dissociation of adsorbed SiH$_3$CH$_3$ into adsorbed SiH$_2$CH$_3$ and H on the Si-terminated C54-TiSi$_2$(111) surface precovered with 10.3 CH$_3$/nm², periodic surface cell of 1.36 square nanometres | RPBE//rev-vdW-DF2 (remark: the layer has a lower arrangement that the search missed; the barrier may be too high, as the path starts above the reactants' lowest state; the surface itself rearranges; counts from the reactant's rearranged layer; may include a further rebuilding of the surface; it binds differently on the clean surface; the clean surface's value is doubtful) | transition-state energy relative to that on the clean surface, both referenced to the gas phase 3.10 eV
reaction CH$_2$C(O)CHC(CH$_2$)O* + O* → CH$_2$C(O)CHC(CH)O* + OH* on the Pt(111) surface | rev-vdW-DF2 | length of the breaking C-H bond in the transition state 1.49 Å | r(H···O) of the newly forming bond in the transition structure 1.15 Å | magnitude of the TS imaginary frequency with the slab atoms held fixed 1078 cm⁻¹ | net Bader charge of the adsorbate at the transition state -1.02 e | zero-point energy correction to the forward activation energy -0.18 eV
Ge diffusion along the Σ11 (113)[1-10] symmetric tilt grain boundary in fcc Ir | PBEsol (remark: the same calculation in r2SCAN missed its lab check) | substitutional germanium energy relative to the most stable germanium state there 0.00 eV | excess energy of the Ge_Ir–V_Ir defect complex over the most favorable Ge state there 1.25 eV
monoclinic HfO2 in P21/c, C on O's site next to Zr on Hf's site, charge +3, spin 1/2, on the O site with 3 Hf at a mean 2.08 Å, about C1 symmetry | r2SCAN on HSE06 geometries | total spin population on the C atoms 0.54 electrons | total spin population on the Hf atoms 0.16 electrons | total spin population on the O atoms 0.29 electrons | total spin population on the Zr atoms 0.01 electrons
In-Ga-O in the amorphous phase (In:Ga at. ratio 2:1), In atom (bonded to 5 O; to 4 O without the defect; 3.74 Å from the defect) at an O vacancy (charge 0; the missing O was bonded to 4 In; nearest metals In at 1.7 Å, In at 1.9 Å, In at 2.3 Å, In at 2.4 Å and Ga at 3.5 Å) | LAK on r2SCAN geometries (remark: such values missed their lab check, which had only other elements; a learned potential made the glass; it may ionize in a larger cell) | QCC C_Q for In-115 164 MHz
monoclinic ZrO2 in P21/c, La on Zr's site next to Ti on Zr's site, charge -2, spin 1/2, about C1 symmetry, nucleus: Zr with 7 O at 2.05 to 2.32 Å, 3.55 Å from the atom with the most spin | DD-PBE0 on HSE06 geometries (remark: hardly checked against measurements for such a metal; the isotropic part is numerically unsure by about 3 MHz; the isotropic part lacks core polarization) | isotropic ⁹¹Zr HFCC -4.18 MHz
IGZO (InGaZnO$_4$) in P2/m, Zn-N pair ($\mathrm{Zn_{Ga}}$–$\mathrm{N_{O}}$), with an ordered cation distribution, O site with local environment 2 Ga + 2 Zn, mean neighbour distance 1.99 Å, net spin moment 2 μB when the charge is +2 and 1 μB when it is +1, in a metastable geometry when it is +2 | DD-r2SCAN (remark: one charge is never the lowest (negative U); such values missed their lab check) | relaxation energy in charge state +2, from the equilibrium geometry of charge state +1 1.36 eV | Huang–Rhys factor in charge state +2, starting from the geometry of charge state +1 51 | effective vibrational energy ħΩ of the charge +2 state along the +2/+1 configuration coordinate 23 meV | relaxation energy in charge state +1, from the equilibrium geometry of charge state +2 1.52 eV | Huang–Rhys factor in charge state +1, starting from the geometry of charge state +2 56 | effective vibrational energy ħΩ of the charge +1 state along the +2/+1 configuration coordinate 24 meV
self-supporting (101)-cut sheet of tetragonal anatase (I41/amd) TiO$_2$ made up of 6 layers of cations, (2×1) surface supercell, unpassivated, 2 Nd_Ti + 1 V_O per 39 Å², dopants in the top cation layer | r2SCAN+rVV10 (remark: not checked against measurements) | solution energy (taking up hexagonal Nd2O3 and giving off rutile TiO2) 0.464 eV per Nd | doping-induced change in the vacuum level difference (dopant-side surface minus opposite surface) -1.75 eV
fragmentation of surface-bound Si$_3$H$_8$ into SiH$_3$SiH$_2$ and SiH$_3$ adsorbates on NiSi(010) (Ni and Si in the terminating layer, unit cell edges b < a < c) | r2SCAN+rVV10//rev-vdW-DF2 (remark: not checked against measurements; an adsorbate has partly split; a pose with a barely broken bond is lower) | reaction energy for separately adsorbed reactants and products -1.30 eV
rutile titanium dioxide, substitutional Os impurity at the Ti site ($\mathrm{Os_{Ti}}$), charge +1, spin 3/2, about D2h symmetry, nucleus: Ti with 6 O at 1.89 to 2.01 Å, 3.02 Å from the atom with the most spin, mean of 2 alike | DD-PBE0 on HSE06 geometries (remark: not checked against measurements) | quadrupole coupling constant eQV_zz/h for titanium-47 -15.6 MHz
a-InGaZnO (In:Ga:Zn = 4:1:1), O atom (neighbours Zn at 2.08 Å (which has 5 O), In at 2.10 Å (6 O), In at 2.14 Å (6 O), In at 2.30 Å (6 O)), quenched, defect-free, sample ID 5, 1 eV broadening applied, energy calibrant: measured ZnO peak | LAK with a full core hole on r2SCAN geometries (remark: not checked against measurements; a learned potential made the glass) | O K-edge absorption intensity at the top of peak 1 of 2 (as a cross section) 1.01 Mb | O K-edge absorption cross section at the 2nd of 2 peaks 0.67 Mb
wurtzite Zn$_{0.67}$Mg$_{0.33}$O(0001) film sandwiched between Al-terminated IrAl(001) electrodes under short-circuit conditions, 8 cation planes thick, ordered alloy with zigzag chains of the rarer cation, CsCl-type IrAl strained to fit the film, single domain, planes counted from the interface that the polarization points away from | r2SCAN+rVV10 (remark: not checked against measurements; the electrode is strained by up to 6.2%; an interface reacted) | out-of-plane polar cation–anion displacement in cation layer 7 0.61 Å | out-of-plane polar cation–anion displacement in cation layer 8 0.01 Å
Si-Si oxidation by ClO⁻(aq) at Si(OH)$_2$-Si (edge of H-passivated Si10 cage, Si(100) cluster model), concerted oxidation with 3 additional explicit waters, etchant concentration 1 mol L⁻¹ | r2SCAN-D4/SMD//B3LYP-D4 (remark: this method missed its lab check; the change with temperature is unreliable; only the oxidant's O transfer was searched, and its Cl transfer may be much faster) | per-bond log10 TST rate (rate in s⁻¹) for 1 M etchant at T = 80 °C 7.0
Si-C bond rupture in the SiF$_3$-C$_6$H$_5$ model cluster by F⁻(aq), representing a pristine or plasma-processed low-k film, plus 3 explicit H2O, etchant conc. 1 M, proceeding associatively | PBE0-D3(BJ)/SMD//B3LYP-D4 (remark: this method missed its lab check; no saddle was found, so a constrained structure stands in for it) | ΔG‡(TS1) vs. separated reactants (Si–F formation, 25 °C) 32.9 kJ/mol
cobalt (Co) in Fm$\bar{3}$m, freestanding 1.1 nm (110) film, thickness of 9 atomic planes | r2SCAN on rescaled PBEsol geometries (remark: not checked against measurements) | energy ΔE above the bulk crystalline phase (T = 0 K) 0.329 eV/atom | energy relative to bulk, normalised to the nominal surface area (T = 0 K) 2.72 J m-2
a-InGaZnO (In:Ga:Zn = 1:3:6), Ga atom (bonded to 4 O at 1.83 to 1.93 Å), undefected host, quenched structure no. 5 | LAK on r2SCAN geometries (remark: such values missed their lab check; a learned potential made the glass; the sign means little, as η is near 1) | nuclear quadrupole coupling constant C_Q of ⁷¹Ga 10.0 MHz
wurtzite GaN in P63mc, P on N's site next to a vacancy of N, net spin 1 μB at charge 0 and 0 μB at charge -1 | HSE06 (remark: such values missed their lab check) | relaxation energy in charge state 0, from the equilibrium geometry of charge state -1 0.70 eV | Huang–Rhys factor in charge state 0, starting from the geometry of charge state -1 23 | effective vibrational energy ħΩ of the charge 0 state along the 0/-1 configuration coordinate 26 meV | relaxation energy in charge state -1, from the equilibrium geometry of charge state 0 0.69 eV | Huang–Rhys factor in charge state -1, starting from the geometry of charge state 0 21 | effective vibrational energy ħΩ of the charge -1 state along the 0/-1 configuration coordinate 29 meV
gas-phase ion-pair formation e⁻ + HfF(NMe2)2 → HfF(NMe2)⁻ + NMe2⁺ (rearranged) + e⁻ | PBE0-D3(BJ)//ωB97X-D3(BJ) (remark: not checked against measurements) | thermochemical threshold at 0 K 9.31 eV
reaction Ni(iPr-dad)* + O* → Ni* + CH3CH(CH3)NCH(O)CHNCH(CH3)CH3* on Ni(111), iPr-dad: 1,4-diisopropyl-1,4-diazabutadiene | rev-vdW-DF2 (remark: the saddle is only one stage's, and another may be higher; DFT didn't follow the whole path) | length of the breaking Ni-N bond in the transition state 2.07 Å | r(C···O) of the newly forming bond in the transition structure 1.92 Å | magnitude of the TS imaginary frequency with the slab atoms held fixed 397 cm⁻¹ | net Bader charge of the adsorbate at the transition state -0.78 e | zero-point energy correction to the forward activation energy -0.04 eV
adsorbate-free Rh(111) surface, ordered monolayer of C6H6O (R-OH → RO* + ½ H2, R = phenyl), 4.02 molecules per square nanometre, with 2 in the computational cell | rev-vdW-DF2 (remark: not checked against measurements) | bare-substrate work function 5.45 eV
Ga-Zn-O in the amorphous phase (Ga:Zn at. ratio 1:1), O atom (of those within 4 Å) whose 1s level changes most at interstitial H (charge -1) | r2SCAN ΔSCF (remark: not checked against measurements; a learned potential made the glass; without the cell's charged background, about 0.2 eV higher per unit of positive charge; some sites aren't minima in HSE06; some sites include a lasting rearrangement of the glass; most sites probably have a lower form) | mean O 1s core-level binding-energy shift over 34 sites (relative to the O mean in the defect-free film) -0.39 eV | XPS binding-energy shift of O 1s from the oxygen average in the defect-free film (lowest value among 34 sites) -1.37 eV | E$_b$(O 1s, highest of 34 sites) − E$_b$(O 1s, defect-free film mean) 0.59 eV | average O 1s BE shift for the 9 sites with 2 Ga and 1 Zn nearest neighbors (vs. the O mean in the defect-free film) -0.42 eV | average O 1s BE shift for the 6 sites with 2 Ga and 2 Zn nearest neighbors (vs. the O mean in the defect-free film) -0.30 eV | average O 1s BE shift for the 8 sites with 1 Ga and 2 Zn nearest neighbors (vs. the O mean in the defect-free film) -0.72 eV
O on C's site near the interface of nitrided SiO2 on the polar faces of 4H-SiC, 3.3 Å into the 4H-SiC from interface 1, the Si face, (0001), of 4H-SiC against nitrided SiO2 | TASK (remark: one site in one model; the same calculation in HSE06 missed its lab check) | +2/+1 trap level above the valence band edge of 4H-SiC 1.74 eV | +1/0 trap level above the valence band edge of 4H-SiC 2.15 eV
AlAs$_8$Ga$_7$ in F$\bar{4}$3m, Au interstitial ($\mathrm{Au_{i}}$), atomically ordered alloy, growth limit most favourable to defect formation, gold chemical potential of 0 eV measured from the element | r2SCAN with HSE06 band edges (remark: a lower state may be missing; not checked against measurements) | defect formation energy ΔH$_D$,q (q = +1, E$_F$ = E$_V$) 1.74 eV | defect formation energy ΔH$_D$,q (q = 0, E$_F$ = E$_V$) 3.07 eV | defect formation energy ΔH$_D$,q (q = -1, E$_F$ = E$_V$) 4.14 eV | defect formation energy at mid-gap 2.48 eV
aluminum (Al) in Fm$\bar{3}$m, vacancy-mediated Na diffusion, substitutional on the Al site, paired with V_Al | r2SCAN | m_Na, lowest-energy state 0 Bohr magnetons | ΔV$_{rel}$ (ground state) 6.5 Å^3 | minimum Na-Al distance in the ground state 2.83 Å